First-principles data

[HSE06] KNaGeO3 (Pna21, No. 33): calculated least direct gap = 5.01 eV, calculated band gap with spin-orbit coupling = 5.01 eV
[HSE06] Rb2ZrTe3O12 (R-3m, No. 166): calculated least direct gap = 4.03 eV, calculated band gap with spin-orbit coupling = 3.56 eV